DFT results

With r2SCAN molecular dynamics, we obtain for the recoil ejection of F from the surface of Si(110) with an on-top H monolayer (one per top Si) in which F replaces H at an areal density of 4.8 nm⁻² (momentum imparted along the outward normal to F lying 0.01 Å below the uppermost atom and held to the surface by 1 F-Si bond, 1.25 nm² surface cell at 0 K) (remark: this method missed its lab check on differences between elements' cohesive energies; from the kinematics of one elastic head-on hit from behind, so not a sputtering threshold) a kinematic minimum of the He ion energy for producing the threshold recoil of 12.2 eV, a kinematic minimum of the Ne ion energy for producing the threshold recoil of 7.02 eV, a kinematic minimum of the Ar ion energy for producing the threshold recoil of 8.03 eV, a kinematic minimum of the Kr ion energy for producing the threshold recoil of 11.6 eV, a kinematic minimum of the Xe ion energy for producing the threshold recoil of 15.9 eV and a min. e-beam energy for threshold recoil of 57.5 keV.